Formula, Space group, Functional, Mass per unit volume [g/cm³], E_hull (compound itself excluded from the hull) [meV atom⁻¹], E_coh per atom [eV per atom]
lead tantalum oxide PbTaO4, P2/c, r²SCAN+rVV10, 9.32, 36, 6.14